ordered In<sub>0.375</sub>Ga<sub>0.625</sub>Se in P3m1, No. 156, substitutional Sn impurity at the Ga site (site 4 of 5), 1 of 15 replaced by LDA (remark: doubtful) => net spin moment of the cell 0.000 μB, largest spin moment on one atom 0.000 μB
CdI<sub>2</sub>, substitutional Br impurity at the I site in a sheet, 1 of 24 replaced by PBEsol => electron affinity 3.85 eV
(10-10)-oriented CuInY surface in P-62m, No. 189, d<sub>slab</sub> = 6.4 Å by LDA => work function 3.49 eV
(1 0 0)-oriented BaPPd surface in I4<sub>1</sub>md, No. 109, d<sub>slab</sub> = 8.7 Å by r2SCAN => work function 2.66 eV
AlCu<sub>4</sub>In<sub>5</sub>Ni<sub>4</sub> in Amm2, No. 38 by r2SCAN => calculated band gap 0.00 eV
(0 0 1)-oriented InO<sub>4</sub>Ta surface in C2/m, No. 12, d<sub>slab</sub> = 19.9 Å by r2SCAN => surface energy 1.19 J/m²
Mo<sub>5</sub>W<sub>7</sub> in Cmmm, No. 65, neutral vacancy on the W sublattice (site 1 of 3), 24-atom host supercell by HSE06 => density of states within about 0.4 eV of the Fermi level 0.443 states/eV per atom
Mg<sub>2</sub>NiO<sub>3</sub> in P-3m1, No. 164, neutral vacancy on the O sublattice (next to 3 Mg and 3 Ni), relative to the pure elements, supercell of 54 atoms by r2SCAN => formation energy 5.78 eV
Pt<sub>8</sub>Sn in I4/mmm, No. 139 by r2SCAN => volume 15.7 Å³ per atom
BiCsSn in P6<sub>3</sub>mc, No. 186 by PBEsol => formation energy -0.30 eV per atom
CuNiZnZr in F-43m, No. 216, substitutional Mn impurity at the Ni site, 1 of 8 replaced by r2SCAN => density of states within about 0.4 eV of the Fermi level 0.659 states/eV per atom, spin polarisation near the Fermi level -2.45 %, net spin moment of the cell 3.415 μB, largest spin moment on one atom 3.972 μB
Co<sub>4</sub>Ir<sub>3</sub> in Imm2, No. 44 by BEEF-vdW (remark: not the ground state) => density of states within about 0.4 eV of the Fermi level 1.308 states/eV per atom, spin polarisation near the Fermi level -18.27 %, largest spin moment on one atom 1.616 μB
K<sub>3</sub>Li<sub>4</sub>RbTe<sub>4</sub> in I4mm, No. 107 by HSE06 => density 3.347 g/cm³, mean distance to the nearest neighbour 3.090 Å, lattice constant a 6.870 Å, lattice constant c 15.58 Å, mean distance from Rb to its 14 nearest neighbours 3.849 Å, mean distance from K to its 14 nearest neighbours 3.825 Å
CF<sub>2</sub>Sc<sub>2</sub> in P-3m1, No. 164, 2D slab, 2-layer stack by r2SCAN+rVV10 => electron affinity 3.85 eV
AsSU in P4/nmm, No. 129, neutral vacancy on the As sublattice, relative to the pure elements, supercell of 24 atoms by PBEsol => formation energy 1.37 eV
(10-10)-oriented Ge<sub>2</sub>In<sub>3</sub>La<sub>3</sub>Ni surface in P-62m, No. 189, d<sub>slab</sub> = 19.4 Å by r2SCAN => work function 2.87 eV
(11-20)-oriented LaP<sub>2</sub>Sc surface in R-3m, No. 166, d<sub>slab</sub> = 11.9 Å by r2SCAN (remark: doubtful: it includes the strain energy of another functional's geometry) => surface energy 1.33 J/m²
Ga<sub>3</sub>In<sub>5</sub>Se<sub>6</sub>Te<sub>2</sub> in P1, No. 1, substitutional Cl impurity at the Se site (site 3 of 6), 1 of 12 replaced by HSE06+D3(BJ) => calculated widest gap near the Fermi level 1.114 eV, calculated gap between filled and empty levels 0.000 eV
(0 1 0)-oriented Cs<sub>2</sub>GeSeTe surface in P2<sub>1</sub>/m, No. 11, d<sub>slab</sub> = 6.6 Å by PBEsol => mean distance to the nearest neighbour 2.902 Å, distance between the film's outermost nuclei 4.671 Å, shortest distance between two atoms 2.340 Å
Li3ClI2 in Imm2, Br substituting for I, 1 in 10 by r2SCAN+D3(BJ)-ATM (remark: doubtful: it includes the strain energy of another functional's geometry) => substitution energy -0.62 eV
Ir<sub>2</sub>PdSn<sub>4</sub> in R-3m, No. 166 by MS-PBEl (remark: doubtful: it includes the strain energy of another functional's geometry) => formation energy -0.34 eV per atom
InI2, (001) film, about 11 Å thick, with Br for the outermost I by HSE06 => calculated smallest direct gap 2.672 eV
(0 1 0)-oriented CdHRb<sub>2</sub>Sb surface in P2<sub>1</sub>/m, No. 11, d<sub>slab</sub> = 7.1 Å by r2SCAN+SOC => ionization energy 2.87 eV
tetragonal LaO<sub>4</sub>V in I4<sub>1</sub>/amd, No. 141, substitutional Gd impurity at the vanadium site, 1 of 6 replaced by mBEEF => net spin moment of the cell 7 μB, largest spin moment on one atom 6.643 μB